DFT results

Q: What does TASK on r2SCAN geometries give for rutile-phase GeO2 (space group P42/mnm) with 2.08% of the Ge atoms replaced by Zr (7.5×10²⁰ cm⁻³) (non-SOC calculation, ordered array of neutral impurities, host at its undoped r2SCAN lattice constants) (remark: not checked against measurements)?
A: The centroid of the second-lowest Zr d resonance in the conduction band, measured from the valence band maximum is 5.75 eV, the onset of the second-lowest Zr d-derived conduction-band level above the VBM is 5.67 eV, the E_top of the second-lowest Zr d conduction-band level − E_VBM is 5.86 eV, the occupancy of the second-lowest-energy Zr d-like state in the CB is 0.0 % and the fraction on the zirconium atom of the second-lowest Zr d level in the conduction band is 54 %.